Calculated properties

## the reaction BH2Cl* → BH2* + Cl* on Rh(100)
harmonic transition-state theory on optB88-vdW//rev-vdW-DF2 results
remark: the same calculation in rev-vdW-DF2 missed its lab check on barriers
log10 of the forward rate constant in s⁻¹ at 200 °C: 12.7
log10 of the forward rate constant in s⁻¹ at 300 °C: 12.7
log10 of the forward rate constant in s⁻¹ at 400 °C: 12.8
log10 of the reverse rate constant in s⁻¹ at 300 °C, per site at unit coverages: 2.8
log10 of the reaction probability per incident gas molecule at 300 °C: 0.0

## H-transfer step from adsorbed CCCHCHO to the Ir(100) surface, CCCHCHO* → CCCHCO* + H*
harmonic transition-state theory on r2SCAN+rVV10//rev-vdW-DF2 results
remark: the same calculation in rev-vdW-DF2 missed its lab check on barriers
log10 of the forward rate constant in s⁻¹ at 200 °C: 7.8
log10 of the forward rate constant in s⁻¹ at 300 °C: 8.9
log10 of the forward rate constant in s⁻¹ at 400 °C: 9.6
log10 of the reverse rate constant in s⁻¹ at 300 °C, per site at unit coverages: 4.4

## the reaction Si3H8* → SiH3SiHSiH3* + H* on Si-terminated IrSi(011) (axes b < a < c) precovered with 7.6 Si per nm², 1.57 nm² cell
harmonic transition-state theory on optB88-vdW//rev-vdW-DF2 results
remark: the same calculation in rev-vdW-DF2 missed its lab check on clean surfaces' barriers
log10 of the forward rate constant in s⁻¹ at 200 °C: 10.6
log10 of the forward rate constant in s⁻¹ at 300 °C: 10.8
log10 of the forward rate constant in s⁻¹ at 400 °C: 10.9
log10 of the reverse rate constant in s⁻¹ at 300 °C, per site at unit coverages: 1.5
log10 of the reaction probability per incident gas molecule at 300 °C: -0.5

## the reaction Zn(C2H5)2* → Zn(C2H5)* + C2H5* on Ru(0001) precovered with 4.9 C2H5 per nm², 1.02 nm² cell
harmonic transition-state theory on RPBE//rev-vdW-DF2 results
remark: an adsorbed state may be short-lived; the layer has a lower arrangement that the search missed; the search may have missed a lower arrangement of the layer; no saddle, as the path falls straight to the products; may be too fast, as any rise to the separated fragments isn't counted; the reactant is unbound in this method, so this means little
log10 of the forward rate constant in s⁻¹ at 200 °C: 10.3
log10 of the forward rate constant in s⁻¹ at 300 °C: 10.7
log10 of the forward rate constant in s⁻¹ at 400 °C: 11.0

## the reaction SiH3N(CH3)2* → SiH2N(CH3)2* + H* on Si-terminated PtSi(011) (axes b < a < c) precovered with 5.1 F per nm², 1.58 nm² cell
harmonic transition-state theory on r2SCAN+rVV10//rev-vdW-DF2 results
remark: the same calculation in rev-vdW-DF2 missed its lab check on clean surfaces' barriers; the surface itself rearranges; the layer rearranges into a higher form than its reference, and a lower one may exist; DFT didn't follow the whole path; may be too fast, as any rise to the separated fragments isn't counted
log10 of the forward rate constant in s⁻¹ at 200 °C: 7.0
log10 of the forward rate constant in s⁻¹ at 300 °C: 7.9
log10 of the forward rate constant in s⁻¹ at 400 °C: 8.4

## Cu(CF3C(O)CC(CF3)O)* → Cu* + CF3C(O)CC(CF3)O* on the Al/Cu-terminated θ-CuAl2(101) surface
harmonic transition-state theory on RPBE//rev-vdW-DF2 results
remark: an earlier saddle may be higher
log10 of the forward rate constant in s⁻¹ at 200 °C: 10.3
log10 of the forward rate constant in s⁻¹ at 300 °C: 10.7
log10 of the forward rate constant in s⁻¹ at 400 °C: 10.9
log10 of the reverse rate constant in s⁻¹ at 300 °C, per site at unit coverages: 12.8

## the reaction AlH3(N(CH3)3)* → AlH3* + N(CH3)3* on Mo(110) precovered with 8.0 Cl per nm², 1.12 nm² cell
harmonic transition-state theory on optB88-vdW//rev-vdW-DF2 results
remark: the same calculation in rev-vdW-DF2 missed its lab check on clean surfaces' barriers; the layer rearranges into a higher form than its reference, and a lower one may exist; it may split as it lands; the barrier may be too high, as the path starts above the reactants' lowest state; only an estimate, as no saddle converged; may be too fast, as any rise to the separated fragments isn't counted
log10 of the forward rate constant in s⁻¹ at 200 °C: -8.3
log10 of the forward rate constant in s⁻¹ at 300 °C: -4.3
log10 of the forward rate constant in s⁻¹ at 400 °C: -1.4

## H-transfer step from adsorbed CH3N(CH)CH2CN(CH)CH3 to the Co(0001) surface, CH3N(CH)CH2CN(CH)CH3* → CH3N(C)CH2CN(CH)CH3* + H*
harmonic transition-state theory on rev-vdW-DF2 results
remark: this method missed its lab check on barriers; the program warned about an electronic state
log10 of the forward rate constant in s⁻¹ at 200 °C: 13.0
log10 of the forward rate constant in s⁻¹ at 300 °C: 13.1
log10 of the forward rate constant in s⁻¹ at 400 °C: 13.1
log10 of the reverse rate constant in s⁻¹ at 300 °C, per site at unit coverages: 7.1

## dissociation of adsorbed Ru(OH) into adsorbed Ru and adsorbed OH on the mixed Al/Ru-terminated RuAl(110) surface
harmonic transition-state theory on rev-vdW-DF2 results
remark: this method missed its lab check on barriers
log10 of the forward rate constant in s⁻¹ at 200 °C: 5.9
log10 of the forward rate constant in s⁻¹ at 300 °C: 6.9
log10 of the forward rate constant in s⁻¹ at 400 °C: 7.6
log10 of the reverse rate constant in s⁻¹ at 300 °C, per site at unit coverages: 8.4

## reaction Sc(acac)3* + H* → Sc(acac)2* + Hacac* on Sc/Si-terminated ScSi(010) (axes c < a < b), Hacac: acetylacetone (enol), acac: acetylacetonate
harmonic transition-state theory on rev-vdW-DF2 results
remark: this method missed its lab check on barriers
log₁₀(k1/s⁻¹), forward step, per site with θ = 1 for each adsorbed reactant, T = 200 °C: -14.8
log₁₀(k1/s⁻¹), forward step, per site with θ = 1 for each adsorbed reactant, T = 300 °C: -9.9
log₁₀(k1/s⁻¹), forward step, per site with θ = 1 for each adsorbed reactant, T = 400 °C: -6.4
log10 of the reverse rate constant in s⁻¹ at 300 °C, per site at unit coverages: -8.8

## elementary step *PtF6 + *Si(CH3)3 → *PtF5 + *SiF(CH3)3 on the Pt(111) surface
harmonic transition-state theory on r2SCAN+rVV10//rev-vdW-DF2 results
remark: the same calculation in rev-vdW-DF2 missed its lab check on barriers; the saddle is only one stage's, and another may be higher; a lower minimum lies just before the saddle; DFT didn't follow the whole path
log₁₀(k1/s⁻¹), forward step, per site with θ = 1 for each adsorbed reactant, T = 200 °C: 4.9
log₁₀(k1/s⁻¹), forward step, per site with θ = 1 for each adsorbed reactant, T = 300 °C: 6.2
log₁₀(k1/s⁻¹), forward step, per site with θ = 1 for each adsorbed reactant, T = 400 °C: 7.2

## H loss from cyclo[C(CCH2)CHCHCHCH]* to the surface, giving cyclo[C(CCH2)CCHCHCH]* + H*, on Co/Si-terminated CoSi2(110)
harmonic transition-state theory on optB88-vdW//rev-vdW-DF2 results
remark: the same calculation in rev-vdW-DF2 missed its lab check on barriers
log10 of the forward rate constant in s⁻¹ at 200 °C: 8.4
log10 of the forward rate constant in s⁻¹ at 300 °C: 9.4
log10 of the forward rate constant in s⁻¹ at 400 °C: 10.1
log10 of the reverse rate constant in s⁻¹ at 300 °C, per site at unit coverages: 7.1
log10 of the reaction probability per incident gas molecule at 300 °C: 0.0